When GdPd2Ga2Si in Cmmm, #65 is calculated with hybrid DFT (HSE06), the formation energy per atom is -0.84 eV/atom.
We ran SevenNet-0 (machine-learned potential) on AlNbO4 in C2/c and found that its formation energy per atom is -2.70 eV/atom.
When Ag2In4AsPTe4 in C222, #21 is calculated with DFT-PBEsol (remark: doubtful: it relaxed to a cell whose proportions differ from the given one's by over 8%), the formation energy per atom is -0.20 eV/atom.
We ran DFT-PBEsol on Ti12Fe3Co in C2/m, #12 and found that its formation energy per atom is -0.21 eV/atom.
When TaW3N4 in P-6m2, #187 is calculated with hybrid DFT (HSE06) (remark: doubtful: it includes the strain energy of another functional's geometry), the formation energy per atom is -0.31 eV/atom.
When WCr8 in I4/mmm, #139 is calculated with PET-OMat-S (machine-learned potential), the formation energy per atom is 0.04 eV/atom.
We ran DFT (r2SCAN) on Ga2AlTe4 in I-42m, #121 (remark: doubtful: it relaxed to a cell whose proportions differ from the given one's by over 8%) and found that its formation energy per atom is -0.37 eV/atom.
We ran optB88-vdW on SrAgCrTe3 in P2_1/m, #11 (remark: doubtful: it includes the strain energy of another functional's geometry) and found that its formation energy per atom is -0.67 eV/atom.
When WTiO4 in P2_1, #4 is calculated with WC (remark: doubtful: it includes the strain energy of another functional's geometry), the formation energy per atom is -2.54 eV/atom.
When Sr2HfTe4 in Pbam, #55 is calculated with MACE-MPA-0 (machine-learned potential), the formation energy per atom is -1.30 eV/atom.
We ran DFT-PBEsol on Ti3Fe2Ru4Si3 in Imm2 and found that its formation energy per atom is -0.85 eV/atom.
We ran LAK on AlIn4GaP4As2 in Cm, #8 (remark: doubtful: it includes the strain energy of another functional's geometry) and found that its formation energy per atom is -0.48 eV/atom.
When Nb3Se4 in P63/m is calculated with PET-OMat-S (machine-learned potential), the formation energy per atom is -0.87 eV/atom.
When Y6Pb3GeSi4 in P1, #1 is calculated with DFT-PBEsol, the formation energy per atom is -0.64 eV/atom.
When HfFe4Ge2 in P42/mnm is calculated with DFT (r2SCAN), the formation energy per atom is -0.18 eV/atom.
We ran DFT (r2SCAN) on Ti4InSbN2 in P-6m2, #187 and found that its formation energy per atom is -1.16 eV/atom.
We ran SOGGA on CaCu2SiSe4 in I222, #23 and found that its formation energy per atom is -0.63 eV/atom.
When IrCo5Ni in I4mm, #107 is calculated with DFT-PBEsol, the formation energy per atom is 0.06 eV/atom.
When CaIrCoSi2 in I-4m2, #119 is calculated with DFT (r2SCAN), the formation energy per atom is -0.79 eV/atom.
We ran SevenNet-0 (machine-learned potential) on Nd2Bi3SbO8I2 in I4mm, #107 and found that its formation energy per atom is -1.95 eV/atom.
We ran DFT (r2SCAN) on a nanosheet of ReOF2 in C2/m, #12 (layer number N = 1) (remark: doubtful: it includes the strain energy of another functional's geometry) and found that its formation energy per atom is -1.98 eV/atom.
When Ba3SrCa2Tc2O12 in P-4, #81 is calculated with DFT-PBEsol, the formation energy per atom is -2.51 eV/atom.
We ran MACE-MPA-0 (machine-learned potential) on WCoPt2 in Cmcm, #63 and found that its formation energy per atom is -0.21 eV/atom.
We ran WC on Nb3Al2C in P4132 (remark: doubtful: it includes the strain energy of another functional's geometry) and found that its formation energy per atom is -0.51 eV/atom.